DFT results

formula; symmetry; system; theory; remark; result
interstitial molybdenum impurity in amorphous hydrogenated silicon-rich nitride (SiN:H, 13% H); -; +2 charge state, Fermi level at the middle of the gap, averaged over supercells using the most stable site in each; DD-PBE0 on r²SCAN geometries; "not checked against measurements; the glass is a bond-switching model"; solution energy relative to a free molybdenum atom -1.80 eV
Ta₄N₃ (tantalum nitride); I4/mmm; Ta-site Al, ordered alloy, ground-state site among the inequivalent ones; RPBE on r²SCAN geometries; not checked against measurements; heat of solution of aluminum (references: bulk Al and bulk Ta) 0.78 eV
single interstitial Al atom in a-Zr₄₁Si₁₁N₄₈; -; initial guess: largest voids, structure relaxed, mean across sites; RPBE on r²SCAN geometries; "not checked against measurements; a learned potential made the glass; the glass settled further at some sites"; solution energy referenced to bulk Al 0.12 eV
amorphous AlN; -; one N2 molecule, at one cell's lowest site, centred 1.93 Å from the nearest atom of the undisturbed glass, closest contact N to Al 2.11 Å; rev-vdW-DF2 on r²SCAN+rVV10 geometries; "not checked against measurements; a learned potential made the glass; bonds of the glass change; for the intact gas, which may also react with the glass; the gas is partly an ion, which semilocal DFT favours"; binding energy of the dissolved species in the host (free gas as zero, negative if bound) 1.70 eV
single interstitial Li atom in a-Al₂SiO₅; -; +1 charge state, Fermi level at the middle of the gap, averaged over supercells using the most stable site in each; r²SCAN+rVV10 on r²SCAN geometries; "not checked against measurements; a learned potential made the glass"; "solution energy referenced to bulk Li -2.62 eV; solution energy relative to a free lithium atom -4.24 eV"
amorphous organosilicate dielectric (SiCOH) averaging 0.67 methyl groups per silicon atom (simulated as Si₂₇C₁₈O₄₅H₅₄); -; one triplet O2 molecule, lowest-energy site in one cell, centered 2.67 Å from the nearest atom of the pristine glass, shortest contact O–H 2.61 Å; r²SCAN on r²SCAN+rVV10 geometries; "not checked against measurements; the glass is a bond-switching model; the search can miss sites where the gas takes an electron or reacts"; binding energy of the dissolved species in the host (free gas as zero, negative if bound) -0.07 eV
an extra Zn atom in amorphous Al2SiO5; -; charge 0, mean over cells' lowest sites; r²SCAN+rVV10 on r²SCAN geometries; "not checked against measurements; a learned potential made the glass"; "solution energy referenced to bulk Zn 1.53 eV; solution energy relative to a free zinc atom -0.15 eV"
hybrid organosilica glass (SiCOH) with CH₂ substituted for one in four bridging oxygens (simulation cell Si₃₂C₁₆O₄₈H₃₂); -; one NH3 molecule, lowest-energy site in one cell, centered 2.43 Å from the nearest atom of the pristine glass, shortest contact H–O 2.31 Å; r²SCAN+rVV10; "not checked against measurements; the glass is a bond-switching model"; "binding energy of the dissolved species in the host (free gas as zero, negative if bound) -0.48 eV; zero-point energy correction to the solution energy 0.05 eV"
ruthenium interstitial in amorphous SiBCN with 8% hydrogen; -; +4 charge state, Fermi level at the middle of the gap, averaged over supercells using the most stable site in each; r²SCAN+rVV10 on r²SCAN geometries; "not checked against measurements; the glass is a bond-switching model; the guest binds to a flaw of the glass in some cells; the glass settled further in some cells; charge or spin leaves the guest in some cells"; "solution energy referenced to bulk Ru 6.19 eV; solution energy relative to a free ruthenium atom -0.48 eV"
WSi2; I4/mmm; Cu on W's site; DFT-r2SCAN; "not checked against measurements; may not be converged with the cell's size"; heat of solution of copper (references: bulk Cu and bulk W) 3.11 eV
glassy Al₂SiO₅; -; one triplet O2 molecule, lowest-energy site in one cell, centered 2.38 Å from the nearest atom of the pristine glass, shortest contact O–Al 2.54 Å; r²SCAN on r²SCAN+rVV10 geometries; "not checked against measurements; a learned potential made the glass; bonds of the glass change; the search can miss sites where the gas takes an electron or reacts; counted from a lower form of the glass"; binding energy of the dissolved species in the host (free gas as zero, negative if bound) 0.58 eV
amorphous Si-O-C network in which 9% of the atoms are C and none are H (model stoichiometry Si₄₂C₁₀O₆₄); -; one HCl molecule, lowest-energy site in one cell, centered 2.96 Å from the nearest atom of the pristine glass, shortest contact H–O 1.70 Å; r²SCAN+rVV10; "not checked against measurements; the glass is a bond-switching model; for the intact gas, which may also react with the glass"; "binding energy of the dissolved species in the host (free gas as zero, negative if bound) -0.55 eV; zero-point energy correction to the solution energy 0.05 eV"
Mo₂C (dimolybdenum carbide); Pbcn; C-site Ni, chemical potentials bounded by the elemental phases or spontaneous vacancy formation, competing compounds not considered; optB86b-vdW on r²SCAN geometries; not checked against measurements; "dissolution energy of Ni from bulk Ni (Mo-rich) 3.24 eV; dissolution energy of Ni from bulk Ni (C-rich) 3.79 eV"
a-SiO₂ (1 OH : 6 Si) with a single Al interstitial; -; +2 charge state, Fermi level at the middle of the gap, averaged over supercells using the most stable site in each; HSE06 on r²SCAN geometries; "not checked against measurements; the glass is a bond-switching model"; solution energy relative to a free aluminum atom -1.88 eV
IrO2; P42/mnm; F trapped at a vacancy of O, F next to 3 Ir and 1 O, including the vacancy's formation, F taken from F2 gas, removed O referred to the pure element; PBEsol on rescaled r²SCAN geometries; not checked against measurements; "dissolution energy neglecting zero-point vibrations 0.55 eV; solution energy including r2SCAN zero-point energy 0.59 eV"
TiC (titanium carbide); Fm-3m; C-site Mn; DFT-r2SCAN; not checked against measurements; defect formation energy of dissolved Mn, carbon chemical potential from diamond, Mn from its bulk 5.48 eV